Calculated properties

[HSE] monoclinic HfO₂ in P2₁/c, #14, La_Hf-Zr_Hf pair, charge 0, spin 1/2, about C1 symmetry, nucleus: Hf with 7 O at 2.00 to 2.29 Å, 2.1 Å from the atom with the most spin: local spin population from Voronoi analysis = -0.013 electrons, s-orbital spin population in the atom's PAW sphere = -0.001 electrons, N_d↑ − N_d↓ in the atom's PAW sphere = -0.013 electrons
[r2SCAN on HSE06 geometries] cubic Y2O3 in Ia-3, Al on Y's site next to interstitial O, charge +1, spin 1/2, on the Y site with 6 O at a mean 2.28 Å, about C1 symmetry, nucleus: Y with 7 O at 2.23 to 2.51 Å, 2.25 Å from the atom with the most spin (remark: this charge is never the stable one): local spin population from Voronoi analysis = -0.012 electrons
[r2SCAN on HSE06 geometries] ordered Hf₀.₅Zr₀.₅O₂ in Pc, #7, F_O-Ti_Hf pair, polar orthorhombic phase, Hf and Zr in alternate (001) planes, charge +2, spin 1/2, on the O site with 1 Hf and 2 Zr at a mean 2.11 Å, about C1 symmetry, nucleus: F with 2 Zr at 2.11 to 2.24 Å and 1 Ti at 2.44 Å, part of the defect, 2.75 Å from the atom with the most spin: local spin population from Voronoi analysis = -0.002 electrons
[DD-PBE0 on HSE06 geometries] hafnon (HfSiO₄), vanadium replacing Hf, charge -1, spin 1, about Cs symmetry, nucleus: Hf with 8 O at 2.10 to 2.29 Å, 3.52 Å from the atom with the most spin: local spin population from Voronoi analysis = 0.002 electrons
[r2SCAN on HSE06 geometries] low quartz (SiO₂), Sn_Si-Liᵢ pair, charge 0, spin 1/2, about C1 symmetry, nucleus: Sn with 4 O at 1.96 to 2.11 Å, part of the defect and with the most spin: local spin population from Voronoi analysis = 0.460 electrons
[r2SCAN on HSE06 geometries] zinc blende GaAs, Ga_As-V_As pair, charge +2, spin 1/2, about Cs symmetry, nucleus: As with 4 Ga at 2.43 to 2.46 Å, 4.02 Å from the atom with the most spin, mean of 2 alike (remark: probably depends on the cell's size): local spin population from Voronoi analysis = 0.022 electrons
[HSE] cubic GaP, Mg_Ga-V_P pair, charge +1, spin 1/2, about C3v symmetry, nucleus: P with 4 Ga at 2.36 to 2.37 Å, 5.78 Å from the atom with the most spin, mean of 3 alike (remark: this charge is never the stable one): local spin population from Voronoi analysis = 0.007 electrons, local p-channel spin population (PAW-sphere projection) = 0.004 electrons
[DD-PBE0 on HSE06 geometries] 4H-SiC, B_Si-Sc_Si pair, 4H polytype, charge -1, spin 1/2, on the hexagonal site of Si and the quasi-cubic site of Si, about Cs symmetry, nucleus: Si with 4 C at 1.87 to 1.89 Å, 4.53 Å from the atom with the most spin, mean of 2 alike: local spin population from Voronoi analysis = 0.009 electrons
[HSE] rutile SnO₂ in P4₂/mnm, #136, point defect Os_Sn, charge +1, spin 3/2, about D2h symmetry, nucleus: Os with 6 O at 1.96 to 1.98 Å, part of the defect and with the most spin: local spin population from Voronoi analysis = 2.120 electrons, s-orbital spin population in the atom's PAW sphere = 0.121 electrons, local p-channel spin population (PAW-sphere projection) = 0.016 electrons, N_d↑ − N_d↓ in the atom's PAW sphere = 2.136 electrons, f-electron spin density integrated over the atomic PAW sphere = -0.020 electrons
[HSE] monoclinic ZrO₂ in P2₁/c, #14, La_Zr-Ti_Zr pair, charge 0, spin 1/2, about C1 symmetry, nucleus: Ti with 6 O at 1.85 to 2.14 Å, part of the defect, 2.89 Å from the atom with the most spin (remark: a lower, rearranged state exists): local spin population from Voronoi analysis = -0.015 electrons, s-orbital spin population in the atom's PAW sphere = -0.001 electrons, local p-channel spin population (PAW-sphere projection) = -0.001 electrons, N_d↑ − N_d↓ in the atom's PAW sphere = -0.014 electrons
[HSE] cubic InP in F-43m, #216, P_In-P_In pair, charge -1, spin 1/2, about C1 symmetry, nucleus: P with 2 P at 2.23 to 2.24 Å, part of the defect and with the most spin (remark: this charge is never the stable one): local spin population from Voronoi analysis = 0.400 electrons, s-orbital spin population in the atom's PAW sphere = 0.030 electrons, local p-channel spin population (PAW-sphere projection) = 0.214 electrons, N_d↑ − N_d↓ in the atom's PAW sphere = 0.003 electrons
[PBEsol on HSE06 geometries] hexagonal La₂O₃, Al_La-Y_La pair, charge -1, spin 1/2, about Cs symmetry, nucleus: La with 7 O at 2.37 to 2.82 Å, 5.21 Å from the atom with the most spin: local spin population from Voronoi analysis = 0.065 electrons
[DD-PBE0 on HSE06 geometries] sinoite (Si₂N₂O), Al_Si-F_O pair, charge -1, spin 1/2, about C1 symmetry, nucleus: Si with 1 O at 1.63 Å and 3 N at 1.71 to 1.73 Å, 3.1 Å from the atom with the most spin (remark: this charge is never the stable one): local spin population from Voronoi analysis = 0.014 electrons
[PBEsol on HSE06 geometries] diamond cubic Si in Fd-3m, Bi on Si's site, charge 0, spin 1/2, about Td symmetry, nucleus: Si with 4 Si at 2.36 Å, 3.86 Å from the atom with the most spin, mean of 12 alike (remark: the cell is far too small for this state): local spin population from Voronoi analysis = 0.009 electrons
[PBEsol on HSE06 geometries] cubic C in Fd-3m, #227, point defect Tc_C, charge +1, spin 1, about Td symmetry, nucleus: Tc with 12 C at 1.84 to 2.58 Å, part of the defect and with the most spin: local spin population from Voronoi analysis = 1.442 electrons
[PBEsol on HSE06 geometries] wurtzite GaN in P63mc, B on Ga's site next to Fe on Ga's site, charge -1, spin 2, about C1 symmetry, nucleus: Fe with 4 N at 2.04 to 2.08 Å, part of the defect and with the most spin: local spin population from Voronoi analysis = 3.422 electrons